First-principles data

Compound	Symmetry	Case	Method	Remark	Result
Ta2BaO6	P-31m	-	MACE-MPA-0+D3(BJ) (machine-learned potential)	-	K_0 91 GPa
PtNa2S2 (100) surface	Cmc21	3.6 Å film	r²SCAN+rVV10	-	conduction band minimum below the vacuum level 2.83 eV
Sn2Zn3SiO9	C2	-	mBJ	-	electron effective mass m* 0.47 m_e
NiPt3 (110) surface	Pmmm	8.8 Å film	PET-OMat-S (machine-learned potential)	-	specific surface energy 1.58 J/m^2
Co5Ti (100) surface	Cmmm	3.5 Å film	DFT (PBEsol)	doubtful	E_vac − E_F 4.26 eV
CuAg3 (001) surface	P4/nmm	15.3 Å film	HSE06 hybrid DFT	-	E_vac − E_F 4.12 eV
Pt5Co3	Cmmm	neutral vacancy on the Pt sublattice (site 3 of 3), 32-atom cell, Co-rich	MACE-MPA-0 (machine-learned potential)	-	E_f 1.60 eV
In5AlMn6Zr	P-6m2	-	BEEF-vdW	-	DOS within ~0.4 eV of E_F 0.996 states/eV per atom; degree of spin polarisation around E_F -38.88 %; maximum site-projected spin moment 3.036 μ_B
PtYbSb	F-43m	neutral interstitial N atom, 24-atom cell	r2SCAN meta-GGA	doubtful	DOS within ~0.4 eV of E_F 4.627 states/eV per atom
WTi2 (110) surface	I4/mmm	13.5 Å film	optB88-vdW	-	DOS within ~0.2 eV of E_F 1.595 states/eV per atom
Au2GeBi2	P-1	(100) surface, 7.9 Å film	DFT (PBEsol)	-	mean nearest-neighbor separation 2.717 Å; geometric slab thickness excluding atomic radii 6.374 Å; separation of the closest pair of atoms 2.567 Å
Cu4AgCo (110) surface	P4mm	7.3 Å film	DFT (PBEsol)	-	DOS within ~0.2 eV of E_F 0.631 states/eV per atom; maximum site-projected spin moment 1.779 μ_B
NiVSi (100) surface	Pnma	8.9 Å film	DFT (PBEsol)	doubtful: the cells may be in different spin or electronic states, so their differences needn't come from the stated change	specific surface energy 3.24 J/m^2
InB4Sb5	Cm	neutral vacancy on the Sb sublattice (next to 2 B), 30-atom cell	r2SCAN meta-GGA	-	DOS within ~0.4 eV of E_F 0.132 states/eV per atom
V2Sc2O7 (010) surface	C2/m	4.4 Å film	r²SCAN+SOC	doubtful: it includes the strain energy of another functional's geometry	specific surface energy 1.56 J/m^2
CoSr3C3P2N	Pm	-	r2SCAN meta-GGA	-	cell volume per atom 21.0 Å^3/atom
ZnCuRbS2	Cmme	-	DFT (PBEsol)	-	electron effective mass m* 0.38 m_e
Ta3Li2N5 (110) surface	C2/m	7.7 Å film	HSE06 hybrid DFT	-	ionization energy 3.09 eV
VW2Ta5C8	Cm	neutral vacancy on the W sublattice (site 1 of 2), 48-atom cell	r2SCAN meta-GGA	doubtful: the average over energy may be far from the value at the Fermi level itself, and can even change the other way	DOS within ~0.4 eV of E_F 0.323 states/eV per atom
GaAuSe2	P42/m	As-for-Se substitution, 1 in 16	DFT (PBEsol)	doubtful: it relaxed to a cell whose proportions differ from the given one's by over 8%	substitution energy E_sub 1.78 eV
Cr2Ti2HfN5	R3m	Sn-for-Ti substitution (site 1 of 2), 1 in 8	r2SCAN meta-GGA	-	DOS within ~0.4 eV of E_F 0.277 states/eV per atom; degree of spin polarisation around E_F -10.01 %; net spin magnetization integrated over the cell 19.4 μ_B; maximum site-projected spin moment 2.636 μ_B
CuCoHf2Ge2	P3m1	-	PET-OMat-S (machine-learned potential)	-	enthalpy of formation -0.57 eV/atom
GaIn5As2Sb4	Pm	neutral As-on-Sb antisite (site 1 of 4), 24-atom cell, from the pure elements	PET-MAD-S 1.6 (machine-learned potential)	-	E_f -0.20 eV
Ti3Pt	Pm-3n	Ta substituting for Ti, 1 in 24	r2SCAN meta-GGA	-	DOS within ~0.4 eV of E_F 1.107 states/eV per atom